Computed values

β-Si₃N₄(0001) surface with 6.0 NH₂/nm² and 6.0 NH/nm², reaction N-H* + N-Si(SiCl3)Cl2* → (N)2Si(SiCl3)Cl* + HCl (later ligand exchange; following N-H* + Si2Cl6 → N-Si(SiCl3)Cl2* + HCl; the grafted Si is bonded to one NH of the surface; SiCl3 = trichlorosilyl), 1.50 nm² surface cell | r²SCAN+rVV10 (remark: not checked against measurements) | reaction energy (to the separated products, at the best site found) 0.84 eV
wz-Ga₀.₇₅Sc₀.₂₅N with a cation-site Al concentration of 25%, zero pressure, one Ga₂₄Sc₁₂Al₁₂N₄₈ SQS | r²SCAN (remark: the same calculation in r2SCAN+rVV10 missed its lab check) | optical permittivity perpendicular to c 5.35 | optical permittivity along c 5.52
SnCl⁻ formation through loss of neutral NH₂ in DEA to gaseous SnCl(NH₂) | r²SCAN-D4//ωB97X-D3(BJ) (remark: not checked against measurements) | thermochemical threshold energy at 0 K 1.70 eV
W(100) slab with a single I-for-W substitution at 3.1 Å depth | rev-vdW-DF2 | height of I above the clean surface's top atoms -3.12 Å | displacement of I from the lattice site 0.04 Å | distance from I to the nearest W 2.75 Å | Bader charge of I -0.41 e | largest displacement of a host atom 0.17 Å
the gas-phase dissociative electron attachment e⁻ + RuMe3 → RuMe2 + CH3⁻ | PBE0-D3(BJ)//ωB97X-D3(BJ) (remark: not checked against measurements) | thermochemical threshold energy at 0 K 2.48 eV
BaZrO₃ (perovskite), (110) film at +2% biaxial strain, space group Ibam, pseudocubic axes a ≤ b | PBEsol on r²SCAN+rVV10 geometries (remark: not checked against measurements) | mean Born effective charge of Ba along a 2.73 e | mean Born effective charge of Ba along b 2.73 e | mean Born effective charge of Ba along c 2.74 e | mean Born effective charge of Zr along a 6.17 e | mean Born effective charge of Zr along b 6.17 e | mean Born effective charge of Zr along c 5.99 e
CH2CO adsorbed on Si-terminated MnP-type RhSi(011) (axes b < a < c) | rev-vdW-DF2 | shortest bond from adsorbate C to surface Si 2.05 Å | shortest bond from adsorbate C to surface Rh 2.02 Å | shortest bond from adsorbate O to surface Si 1.79 Å | C-H bond length within the adsorbate 1.10 Å | C-C bond length within the adsorbate 1.45 Å | C-O bond length within the adsorbate 1.32 Å
α-cristobalite SiO2(101) with 4.9 single silanols per nm², Hf atom (in C6H19BHfN3O2; bonded to 3 N and O, and to O of the surface) of the adsorbed product of the step B-O-H* + Hf(NMe2)4 → B-O-Hf(NMe2)3* + HNMe2 (earlier: BCl3 binds at O-H and loses Cl as HCl, then H2O replaces the grafted group's Cl with OH, releasing HCl (twice)), coverage 0.61 per nm² | r²SCAN on r²SCAN+rVV10 geometries (remark: the product may have lower forms) | Bader charge of Hf (ground state) 2.41 e | Bader charge of Hf (with the core hole, counting its charge) 2.43 e | adsorbate's gain of Bader electrons with the core hole (which overstates the charge transfer) 0.10